Computed values

PBEsol run on Al₃RuW (I4mm) finished: density of electronic states g(E) within roughly 0.2 eV on either side of the Fermi level = 0.746 states/eV per atom
optB88-vdW run on tungsten mononitride (P6₃mc) finished: density of electronic states g(E) within roughly 0.2 eV on either side of the Fermi level = 0.690 states/eV per atom, ⟨vF⟩ = 3.903 10⁵ m/s
PBE run on Cd3SeTe2 (P-3m1) finished: density of electronic states g(E) within roughly 0.2 eV on either side of the Fermi level = 0.352 states/eV per atom
PBE run on W6IrPt (P4/mmm) finished: density of electronic states g(E) within roughly 0.2 eV on either side of the Fermi level = 0.840 states/eV per atom
PBEsol run on TaVS5 (Pm) finished: density of electronic states g(E) within roughly 0.2 eV on either side of the Fermi level = 0.623 states/eV per atom, maximum spin magnetic moment on a single atom = 0.000 μ_B
PBE run on AlCu₂Ni (Cmmm), (010) in-plane biaxial strain of -3% finished: density of electronic states g(E) within roughly 0.2 eV on either side of the Fermi level = 0.490 states/eV per atom, ⟨vF⟩ = 4.917 10⁵ m/s, energy relative to the unstrained structure = 9.128 meV atom⁻¹, mean in-plane stress σ∥ (positive = tensile) = -4.105 GPa
PBEsol run on lithium auride (P2/m) finished: density of electronic states g(E) within roughly 0.2 eV on either side of the Fermi level = 0.250 states/eV per atom
BLYP run on Nb₄AsP₃ (C2), (001) in-plane biaxial strain of +2.4% finished: density of electronic states g(E) within roughly 0.2 eV on either side of the Fermi level = 0.237 states/eV per atom, energy relative to the unstrained structure = 20.11 meV atom⁻¹, mean in-plane stress σ∥ (positive = tensile) = 7.260 GPa